Computed values

We ran r2SCAN+rVV10 on one Na atom on free-standing pristine monolayer 1H-WSe2, at 4% biaxial tension (where it lands) (remark: this method missed its lab check) and found that its out-of-plane distance from the centre plane of the sheet is 3.65 angstrom.
We ran HSE06 on r2SCAN geometries on an In atom (bonded to 5 O; to 6 O without the defect; 3.60 Å from the defect) at interstitial H (charge -1; as a hydroxyl; nearest metals In at 2.4 Å, In at 2.7 Å, In at 2.7 Å, In at 2.8 Å and Zn at 2.8 Å) in indium zinc oxide (amorphous, 2 In per 1 Zn) (remark: such values missed their lab check, which had only other elements; a learned potential made the glass; the structure isn't a minimum in HSE06; it may ionize in a larger cell; metals trap two of the electrons, and in HSE06 such forms are almost never as stable as charge +1) and found that its ¹¹⁵In quadrupolar coupling constant C_Q is -310 MHz.
We ran r2SCAN+rVV10 on rev-vdW-DF2 geometries on an ordered monolayer of the carboxylic acid C11H5F17O2 (R-COOH → RCOO* + ½ H2, R = 1H,1H,2H,2H-perfluorodecyl) on clean Pt(111) single-crystal surface (molecular coverage 3.75 nm⁻², 1 per periodic cell) (remark: not checked against measurements) and found that its ΔE_rxn per molecule (vs uncoated surface + gas, negative if favourable) is -1.30 eV and its substrate workfunction (WF) before SAM deposition is 5.84 eV.
We ran r2SCAN+rVV10 on the etch step (*Ge)GeF3 + HF(g) + HF(g) → *GeH + GeF4(g) + HF(g) (HF breaking the last Ge-Ge back bond, with a second HF as the proton's relay; once the site has reacted with 2 HF) on slab of Ge(111) whose top-layer atoms are each capped with one H (simulation cell of 1.25 nm²) (remark: not checked against measurements; a better way to the gas may need less; may include the relief of strain in an etched pit; other bonds change too; the product probably lies well above its usual form) and found that its desorption energy E_des of both gas-phase products is 0.56 eV.